DFT results

compound; space group; system; method; remark; result; expt.
RbKWO₄; C2/m, no. 12; -; r2SCAN+rVV10; -; volume 18.7 Å³ per atom; -
TiNb₁₀Cu; P3m1, no. 156; -; r2SCAN meta-GGA; the magnetic order is undecided; net moment 0.04 μB per atom; -
W2Mo; P-3m1; -; r2SCAN meta-GGA; -; volume 15.8 Å³ per atom; -
SrZnSnSe₄; Ama2, no. 40; -; r2SCAN+rVV10; -; volume 27.7 Å³ per atom; -
La₂CoGaO₆; R3̄, no. 148; -; DFT (PBEsol); -; net moment 0.00 μB per atom; -
Sr₃YSbTe₃; P4/mmm, no. 123; -; r2SCAN+rVV10; -; calculated Kane energy of the transition across the least direct gap 1.97 eV; -
WAs₂Te₂; P3m1, no. 156; -; r2SCAN meta-GGA; -; electronic permittivity 12.92; -
NbO₂(ClO₂); C2, no. 5; -; HSE06 hybrid DFT; -; calculated least direct gap 3.62 eV; -
alpha-BaAlF₅; -; -; HSE06, on the structure from r2SCAN, of the electrons alone, at long wavelengths; -; "refractive index in HSE06 1.471; birefringence in HSE06 0.014"; -
orthorhombic ZnSb; -; -; r2SCAN+rVV10; -; energy of formation -0.06 eV per atom; formation enthalpy -4.552 kcal/mol, or -0.0987 eV/atom (298 K)
Li2CN2; I4/mmm; -; the Wannier-Mott model (on r2SCAN's masses and permittivity); -; "binding energy of the exciton by the Wannier-Mott model 0.879 eV; radius of the exciton by the Wannier-Mott model 3.2 Å"; -
Li₅NdB₁₆O₂₈; P1, no. 1; compare: mixture; LDA against the same mixture; -; energy in LDA above the mixture of its competing phases 42 meV per atom; -
NbMo₂Be; P4₂/mmc, no. 131; -; r2SCAN+rVV10; -; frequency of ⁹³Nb's highest NQR line 23.80 MHz; -
Th₃ScPb₃Bi; R3m, no. 160; -; PBEsol with the coupling to phonons; -; Sommerfeld coefficient γ 6.99 mJ/(mol K²); -
Hg₂BeI₂Br₄; C222, no. 21; -; rev-vdW-DF2; -; density 5.32 g/cm³; -
In₂HSe₃I; Cm, no. 8; -; r2SCAN+rVV10; -; calculated band gap 0.96 eV; -